[r2SCAN with spin–orbit coupling] K2H7P3O9 [P-1], conduction-band electrons: peak relaxation-time-normalized power factor at 300 K = 8.1 ×10¹⁰ W/(m K² s), peak relaxation-time-normalized power factor at 600 K = 8.6 ×10¹⁰ W/(m K² s), peak relaxation-time-normalized power factor at 900 K = 8.8 ×10¹⁰ W/(m K² s)